Computed values

compound & symmetry & method & bulk modulus K [GPa] \\
\hline
Sn$_{3}$SrSe$_{4}$ & R-3m, no. 166 & r2SCAN+rVV10 & 53 \\